Simulation summary

Crystal & Symmetry & System & Theory & Remark & Substitutional energy [eV] \\
\hline
Hf₅Co₂Sb & Fmmm & Zr_Hf defect (3-fold site), 1/20 substitution & PBEsol & doubtful: it relaxed to a cell whose proportions differ from the given one's by over 8% & -0.08 \\
AgInGa₂ & P4/mmm & Li_Ag defect, 1/8 substitution & PBEsol & doubtful & -0.52 \\
Cs₄Fe₂O₅ & C2/c & Mg_Fe defect, 1/8 substitution & r2SCAN+rVV10 & not the ground state; doubtful: it includes the strain energy of another functional's geometry & -1.35 \\
Ag₂ZnSnTe₄ & I4̄2m & Cd_Zn defect, 1/4 substitution & vdW-DF3-opt2 & doubtful: it includes the strain energy of another functional's geometry & 0.01 \\
Mg3Sc9O2 & P-3m1 & Cd substituting for Mg (site 2 of 2), 1 in 6 & BEEF-vdW & doubtful: it includes the strain energy of another functional's geometry & -0.60 \\
RuCoNi₆Si₈ & Pm & Ge_Si defect (site 7 of 8), 1/16 substitution & rev-vdW-DF2 & doubtful: it includes the strain energy of another functional's geometry & 0.59 \\
AuNi5Te8 & I-4m2 & Pt substituting for Ni (4-fold site), 1 in 10 & PBEsol & - & -0.25 \\
Hf₂Zr₃C₂N₃ & R3m & P_C defect (next to 3 Hf and 3 Zr), 1/8 substitution & r2SCAN & - & 1.31 \\
Li₃TaO₄ & P2/c & Zn_Li defect (site 3 of 3), 1/12 substitution & LDA & doubtful: it includes the strain energy of another functional's geometry & 4.11 \\
fluorite-type AmO₂ & - & N_O defect, 1/16 substitution & PBEsol & - & 3.73 \\
KNbO₃ & Amm2 & Se_Nb defect, 1/6 substitution & LDA & doubtful: it includes the strain energy of another functional's geometry & 10.40 \\
In3Te4 & R-3m & Ge substituting for In (site 1 of 2), 1 in 12 & optB88-vdW & doubtful: it includes the strain energy of another functional's geometry & 0.68 \\
LuPdSn & P31m & Y substituting for Lu, 1 in 9 & HSE06 & - & -0.19 \\
ScSe & P6̄m2 & I_Se defect, 1/18 substitution & r2SCAN+SOC & doubtful: it includes the strain energy of another functional's geometry & 1.87 \\
Ga₂AlAsSb₂ & Cm & Mg_Al defect, 1/6 substitution & r2SCAN & doubtful & 0.39 \\
Ta₃GeN & Cmcm & Bi_Ge defect, 1/6 substitution & r2SCAN & - & 3.12 \\
Mg₂Cd₂ZnS₅ & Cm & Cu_Zn defect, 1/5 substitution & LDA & doubtful: it includes the strain energy of another functional's geometry & 2.08 \\
PtTe2 & P-3m1 & Sn substituting for Te, 1 in 18 & SCAN+rVV10 & doubtful: it includes the strain energy of another functional's geometry & -0.22 \\
MoRu3Al2 & P4/mmm & Ni substituting for Al, 1 in 8 & r2SCAN & doubtful & 2.43 \\
PtTe & R3̄m & Ge_Te defect, 1/14 substitution & r2SCAN+rVV10 & doubtful & 0.52 \\
MoSn2 & I4/mcm & Al substituting for Sn, 1 in 16 & AM05 & doubtful: it includes the strain energy of another functional's geometry & 0.35 \\
Zr₃Nb₂Ge₃ & P6₃/mcm & In_Ge defect, 1/12 substitution & HSE06 & - & 1.68 \\
L10 CoPt & P4/mmm & Zr_Co defect, 1/16 substitution & r2SCAN & - & -2.36 \\
LiNbO3-type LiTaO₃ & - & Al_Ta defect, 1/8 substitution & LAK & doubtful: it includes the strain energy of another functional's geometry & 5.81 \\